Calculated properties

- α-cristobalite SiO2(101) with 4.9 Q³ silanols/nm², C atom (in C4H11O3Si; bonded to 2 H, O and C; one of 2 alike) of the adsorbed product of the step O-Si(OEt)3* + H2O → O-Si(OH)(OEt)2* + EtOH (earlier: Si(OEt)4 binds at O-H and loses OEt as EtOH), coverage 0.61 per nm²: r2SCAN ΔSCF on r2SCAN+rVV10 geometries (remark: not checked against measurements; the product may have lower forms) core-level C 1s binding-energy shift (relative to C bonded to 2 H, O and C in gaseous Si(OEt)4) 0.17 eV, initial-state part of the C 1s shift (relative to C bonded to 2 H, O and C in gaseous Si(OEt)4) 0.69 eV, final-state (screening) part of the C 1s shift (relative to C bonded to 2 H, O and C in gaseous Si(OEt)4) -0.52 eV